Q: What does r2SCAN+rVV10 give for the band of the O-C stretch of CH3 bonded to O (one mode per cell) at the reacting site after the step MeOH → OMe* + H* (MeOH dissociates at a bond to H) on Ru(0001) with a (2×2) O adlayer at quarter-monolayer coverage in hcp hollows (cell area 1.0 nm²) (remark: not checked against measurements; the product may have lower forms)?
A: The infrared intensity (per cell, field normal to the surface) is 62 km/mol.

Task: estimate the LDA result for Ruddlesden-Popper Sr4Ti3O10 with 1 Ca for Sr in 2 formula units (stress-free, space group P1, the ideal Ruddlesden-Popper cell's axes a ≤ b, single domain at 0 K and fixed strain) (remark: the same calculation in r2SCAN+rVV10 missed its lab check; the cell is polar, so this may be a frozen ferroelectric's response).
Answer: mean static permittivity 111, static permittivity along a 167, static permittivity along b 128 and static permittivity along c 37.3